Calculated properties

Within r2SCAN+rVV10, Pb3O2I2 in Pnma, orthorhombic is found to have a 5p-projected electron count per I site in the occupied bands of 5.3 and a VBM-referenced center of mass of the occupied I 5p partial DOS of -1.61 eV.

Within r2SCAN + spin-orbit coupling, BaCaPb intermetallic in Pnma, orthorhombic is found to have a valence-band spin splitting Δ_v of 0.00 meV, a valence-band spin-splitting constant of 0.00 eV Å, a conduction-electron spin splitting of 0.00 meV and a CB spin-splitting coefficient α of 0.00 eV Å.